DFT results

Formula; Case; Theory; Remark; Result
CH3C(C)CHC(CH3)CHO* + O* → CH3C(C)CHC(CH3)CO* + OH* on Ru(0001); -; rev-vdW-DF2; "this method missed its lab check; a lower path, on which other bonds change too, may exist"; reaction barrier referenced to the separately adsorbed reactants 1.56 eV
conversion of PtCl* + H* to Pt* + HCl* on the Si termination of PtSi(011) (cell axes b < a < c); -; rev-vdW-DF2; "this method missed its lab check; only an estimate, as no saddle converged"; reaction barrier referenced to the separately adsorbed reactants 1.74 eV
reaction NH3* + F* → NH2* + HF* on Ru/Si-terminated CsCl-type RuSi(110); -; rev-vdW-DF2; this method missed its lab check; reaction barrier referenced to the separately adsorbed reactants 1.47 eV
reaction Mo(CH2CHCH2)Cp(CO)2* + O* → Mo(cyclo[CCHCHCHCH])(CH2CHCH2)(CO)2* + OH* on Mo(110); -; optB88-vdW//rev-vdW-DF2; the same calculation in rev-vdW-DF2 missed its lab check; reaction barrier referenced to the separately adsorbed reactants 1.70 eV
elementary step WF2(ads) + H(ads) → WF(ads) + HF(ads) on tetragonal WSi2(112) with Si termination; -; rev-vdW-DF2; "this method missed its lab check; the saddle is only one stage's, and another may be higher; DFT didn't follow the whole path"; reaction barrier referenced to the separately adsorbed reactants 1.23 eV
reaction Ir(EtCp)(cod)* + O* → Ir(cyclo[CCH2CH2CHCHCH2CH2CH])(EtCp)* + OH* on Ir(111); cod: 1,5-cyclooctadiene; RPBE//rev-vdW-DF2; a lower path, on which other bonds change too, may exist; reaction barrier referenced to the separately adsorbed reactants 1.52 eV
reaction RhCl(CO)2* + Si* → Rh(CO)2* + SiCl* on Si-terminated MnP-type RhSi(011) (axes b < a < c); -; r2SCAN+rVV10//rev-vdW-DF2; the same calculation in rev-vdW-DF2 missed its lab check; reaction barrier referenced to the separately adsorbed reactants 0.92 eV
the reaction SiH4* + Cl* → SiH3* + HCl* on Si-terminated Mo3Si(110); -; optB88-vdW//rev-vdW-DF2; the same calculation in rev-vdW-DF2 missed its lab check; reaction barrier referenced to the separately adsorbed reactants 1.36 eV
the reaction MoOCl4* + H* → MoOCl3* + HCl* on Si-terminated hexagonal MoSi2(10-11); -; optB88-vdW//rev-vdW-DF2; "the same calculation in rev-vdW-DF2 missed its lab check; only an estimate, as no saddle converged"; reaction barrier referenced to the separately adsorbed reactants 1.87 eV
the reaction Ti(N(CH3)2)* + H* → Ti* + HN(CH3)2* on Si/Ti-terminated C54-TiSi2(131) (axes a < b < c); -; rev-vdW-DF2; this method missed its lab check; reaction barrier referenced to the separately adsorbed reactants 1.32 eV
*TiI4 + *H → *TiI3 + *HI on the mixed N/Ti-terminated TiN(100) surface; -; RPBE//rev-vdW-DF2; "an adsorbed state has a lower form, perhaps behind a barrier; a lower path, on which other bonds change too, may exist; DFT didn't follow the whole path"; reaction barrier referenced to the separately adsorbed reactants 0.54 eV
the reaction Rh(CH2CHCH2)3* + O* → Rh(CH2CHCH2)2* + CH2CHCH2O* on Rh(111) precovered with 5.7 CO per nm²; 1.57 nm² cell; optB88-vdW//rev-vdW-DF2; "the same calculation in rev-vdW-DF2 missed its lab check on clean surfaces' barriers; the barrier may be too low, as DFT didn't follow the whole path; DFT didn't follow the whole path"; "reaction barrier referenced to the separately adsorbed reactants 1.51 eV; reverse Ea relative to isolated adsorbed products 2.95 eV"
the reaction Al(N(CH3)2)2* + Ta(CH3)3Cl2* → Al(N(CH3)2)2Cl* + Ta(CH3)3Cl* on Al-terminated Al3Ta(110); -; RPBE//rev-vdW-DF2; "an adsorbed state has a lower form, perhaps behind a barrier; the program warned about an electronic state; a lower minimum lies just before the saddle"; reaction barrier referenced to the separately adsorbed reactants 0.30 eV
CH3N(CH2)CHC(CH2)O* + O* → CH2N(CH2)CHC(CH2)O* + OH* on Cu(111); -; r2SCAN+rVV10//rev-vdW-DF2; the same calculation in rev-vdW-DF2 missed its lab check; reaction barrier referenced to the separately adsorbed reactants 0.58 eV
*H2O + *Cl → *HCl + *OH on the mixed Al/Rh-terminated RhAl(110) surface; -; RPBE//rev-vdW-DF2; -; reaction barrier referenced to the separately adsorbed reactants 0.93 eV
reaction Co(Cp)* + H* → Co* + CpH* on Co(0001); -; r2SCAN+rVV10//rev-vdW-DF2; "the same calculation in rev-vdW-DF2 missed its lab check; only an estimate, as no saddle converged"; reaction barrier referenced to the separately adsorbed reactants 1.43 eV